Relaxed structures from a DFT study of N on O's site next to Y on Ti's site in TiO2 (I41/amd)

They can include metastable forms and reference structures, such as a clean host or a free molecule. Learned potentials proposed many of the starting structures, and made any amorphous part.

A periodic cell (NO107Ti53Y, charge -2), relaxed in r2SCAN:
162
Lattice="-3.7774 7.5549 9.5809 -7.5549 3.7774 -9.5809 -13.221 -1.8887 4.7904" pbc="T T T"
Ti -9.438 3.781 -7.174
O -11.342 3.804 -6.805
O -7.544 3.768 -6.779
O -13.242 3.737 -5.218
O -9.43 3.742 -5.209
Ti -15.122 3.782 -4.793
Ti -11.343 3.777 -4.83
Ti -7.554 3.776 -4.792
O -11.321 1.849 -4.395
O -18.855 1.899 -4.35
O -15.079 1.903 -4.37
O -7.534 1.882 -4.386
O -3.779 1.894 -4.384
O -11.339 5.548 -4.443
O -7.551 5.659 -4.381
O -11.331 7.388 -2.945
O -11.328 3.726 -2.821
O -18.901 3.788 -2.798
O -15.128 3.788 -2.805
O -7.55 3.77 -2.808
Ti -11.331 5.615 -2.454
Ti -18.876 1.898 -2.379
Ti -15.107 1.904 -2.395
Ti -11.32 1.874 -2.417
Ti -7.55 1.883 -2.403
Ti -3.773 1.883 -2.398
Ti -15.112 5.672 -2.388
Ti -7.555 5.664 -2.397
O -16.997 1.917 -1.979
O -13.221 1.888 -2.014
O -9.432 1.87 -2.003
O -5.665 1.887 -1.993
O -13.228 5.637 -1.987
O -9.439 5.63 -1.992
O -17 5.659 -1.974
O -18.882 1.903 -0.396
O -15.117 1.949 -0.418
O -11.313 1.939 -0.433
O -7.557 1.892 -0.423
O -3.78 1.871 -0.411
O -18.894 5.659 -0.408
O -15.116 5.691 -0.405
O -11.327 5.701 -0.425
O -7.555 5.675 -0.413
O -11.333 9.443 -0.138
Ti -16.99 1.896 0.004
Ti -13.213 1.9 -0.036
Ti -9.447 1.891 -0.011
Ti -5.67 1.88 -0.008
Ti -20.789 5.67 -0.008
Ti -17.005 5.669 0.006
Ti -13.211 5.669 -0.008
Ti -9.459 5.667 -0.008
Ti -5.672 5.663 0.001
Ti -13.254 9.438 0.085
Ti -9.451 9.443 0.086
O -13.215 0.126 0.344
O -9.447 0.005 0.405
O -5.717 -0.002 0.413
O -1.924 0.002 0.426
O -17.005 3.784 0.419
O -13.213 3.831 0.412
O -9.43 3.784 0.399
O -5.681 3.768 0.384
O -17.049 7.539 0.434
O -9.403 7.546 0.437
O -13.247 7.554 0.442
O -16.998 1.89 1.988
O -13.224 1.946 1.973
O -9.446 1.894 1.972
O -5.706 1.881 1.97
O -1.834 1.884 1.975
O -20.761 5.66 1.987
O -16.999 5.659 2.003
O -13.2 5.679 2.006
O -9.483 5.657 1.986
O -5.667 5.653 1.98
O -17.022 9.44 2.014
O -13.267 9.447 2.059
O -9.385 9.443 2.062
Ti -13.219 0.054 2.331
Ti -9.454 0 2.385
Ti -5.683 -0.001 2.396
Ti -16.997 3.773 2.405
Ti -13.217 3.795 2.394
Ti -9.441 3.777 2.389
Ti -5.664 3.762 2.376
Ti -20.736 7.55 2.435
Ti -16.99 7.539 2.421
Ti -13.211 7.544 2.42
Ti -9.427 7.539 2.411
O -3.778 3.714 2.699
O -15.113 0.028 2.795
O -11.331 0.044 2.801
O -7.573 0.021 2.801
O -18.887 3.77 2.804
O -15.11 3.792 2.803
O -11.331 3.776 2.809
O -7.573 3.799 2.786
O -15.106 7.541 2.802
O -7.561 7.499 2.799
O -18.867 7.552 2.832
O -11.323 7.577 2.81
O -22.512 7.549 2.965
O -5.693 3.702 4.331
O -13.218 -0.033 4.365
O -9.45 -0.016 4.378
O -16.998 3.756 4.383
O -13.216 3.772 4.387
O -9.44 3.773 4.377
O -16.975 7.537 4.393
O -13.205 7.533 4.391
O -9.433 7.532 4.395
O -20.702 7.561 4.473
Ti -3.778 3.845 4.71
Ti -15.095 -0.007 4.777
Ti -11.346 0.002 4.787
Ti -15.106 3.774 4.787
Ti -11.327 3.776 4.785
Ti -7.546 3.779 4.779
Ti -11.323 7.549 4.792
Ti -7.535 7.549 4.789
Ti -18.892 7.56 4.831
Ti -15.111 7.555 4.789
N -3.777 5.663 4.915
O -15.093 1.873 5.173
O -11.329 1.884 5.195
O -7.562 1.888 5.201
O -15.094 5.647 5.179
O -18.863 5.655 5.197
O -11.325 5.659 5.194
O -7.519 5.661 5.219
O -15.12 3.762 6.764
O -11.307 3.774 6.768
O -7.582 3.774 6.775
O -15.083 7.539 6.768
O -11.331 7.548 6.776
O -18.92 7.563 6.795
O -7.571 7.555 6.778
Ti -15.109 1.872 7.166
Ti -11.334 1.889 7.188
Ti -18.878 5.662 7.172
Ti -15.111 5.659 7.161
Ti -11.352 5.657 7.187
Ti -7.609 5.661 7.223
Y -3.785 5.666 7.189
O -17.001 5.704 7.493
O -13.204 1.925 7.58
O -13.216 5.63 7.566
O -9.474 5.666 7.625
O -5.834 5.662 7.755
O -15.085 1.806 9.122
O -18.907 5.738 9.135
O -15.088 5.733 9.119
O -11.373 5.653 9.17
O -7.644 5.653 9.275
Ti -16.993 5.595 9.503
Ti -13.239 5.658 9.578
Ti -9.469 5.657 9.622
O -13.264 3.77 10.008
O -16.99 5.834 11.426
O -13.215 5.668 11.564
